First-principles data

* MnFe4Ni11 intermetallic (Cm, No. 8): AM05 total magnetic moment per atom 1.31 μB/atom